rev-vdW-DF2 run on α-cristobalite SiO2(101) slab bearing 4.9 single silanols (≡Si-OH) per square nanometer of surface, band of the Si-O stretch of OH bonded to Si (mixed with the bend of OH bonded to Si; motion of the slab's own bonds; 10 modes per cell) at the reacting site before the step O-H* + MoOCl4 → O-MoOCl3* + HCl, computational cell 1.6 nm² in area (remark: not checked against measurements) finished: infrared intensity (per cell, field normal to the surface) = 710 km/mol